First-principles data

| compound | symmetry | case | functional | result | measured |
|---|---|---|---|---|---|
| Cu₃VTe₄ | P-43m | - | strained cells' stresses (r2SCAN) | longitudinal modulus CL as entered in AMSET 61 GPa | - |
| Pt₄Ag | R-3m | - | r2SCAN, intrinsic part, bands filled at 300 K | SHC for spin along the spin-current direction (r2SCAN) 324 ħ/e S/cm; spin Hall conductivity (r2SCAN) 1732 ħ/e S/cm | - |
| RbInTe2 | I4/mcm | - | r2SCAN+rVV10 | phononic thermal conductivity κph parallel to the crystallographic a axis at 300 K from the BTE at the r2SCAN level 1.01 W/(m·K); κ_lat,b (300 K, BTE, r2SCAN) 1.01 W/(m·K); lattice thermal conductivity κL in the c direction at 300 K from the phonon BTE with the r2SCAN functional 2.37 W/(m·K); phonon mean free path at 50% cumulative lattice thermal conductivity at 300 K (BTE, r2SCAN) 15.8 nm; isotope-pure κph at T = 300 K, averaged over directions (BTE, r2SCAN) 1.47 W/(m·K); relative weight of four-phonon processes in the scattering of heat-conducting phonons at 300 K (r2SCAN Boltzmann transport) 12.9 % | - |
| Sr2Al2O5 | Pbca | - | r2SCAN | formation energy per atom -3.2 eV/atom | - |
| La3Al2 | Immm | (101) surface | r2SCAN | vacuum work function 2.3 eV | - |
| Mg₃In₂Se₆ | C2/m | temperature: 300 | r2SCAN | largest principal value of the r2SCAN BTE lattice thermal conductivity tensor at 300 K 1.38 W/(m·K); isotope-pure κph at T = 300 K, averaged over directions (BTE, r2SCAN) 1.18 W/(m·K); relative weight of four-phonon processes in the scattering of heat-conducting phonons at 300 K (r2SCAN Boltzmann transport) 9.2 %; phonon mean free path at 50% cumulative lattice thermal conductivity at 300 K (BTE, r2SCAN) 11.9 nm; phononic thermal conductivity κph parallel to the crystallographic a axis at 300 K from the BTE at the r2SCAN level 1.12 W/(m·K); κ_lat,b (300 K, BTE, r2SCAN) 1.03 W/(m·K) | - |
| Sr3Bi2O | Cmcm | - | r2SCAN+rVV10 | incompressibility 39 GPa | - |
| ZrNb2O7 | Pa-3 | - | HSE06 | calculated band gap Eg 5.2 eV | - |
| CuGa₂AsTe₂ | I-4m2 | - | HSE06 | calculated band gap Eg 0.9 eV | - |
| Ag₂Ga₂TeS₃ | C2 | (101) face | r2SCAN | specific surface energy 0.4 J/m^2 | - |
| BaW2O6 | C2/m | - | Meep, on r2SCAN with the gap of HSE06 | wire-grid extinction ratio (ER) at λ = 365 nm 3.9 dB; WGP transmittance at 365 nm 85 % | - |
| BaCuBi | P6₃/mmc | - | r2SCAN+rVV10, with independent particles | film extinction coefficient at 365 nm 2.12; real part of the film's complex refractive index at 365 nm 2.67 | - |
| DyCdGa | P-62m | - | r2SCAN | mean atomic volume 22 Å³/atom | - |
| Ruddlesden–Popper Sr₃V₂O₇ | - | - | r2SCAN | mean atomic volume 12 Å³/atom | - |
| IrP₂ | P2₁/c | - | r2SCAN+U+rVV10 | crystallographic density Dx 9.27 g/cc; energy above the lowest-energy combination of other phases -144 meV per atom | density 9.25 g/cm³ (arsenopyrite, 298 K) |
| La2O2Te | I4/mmm | (105) surface | r2SCAN | specific surface energy 0.8 J/m^2 | - |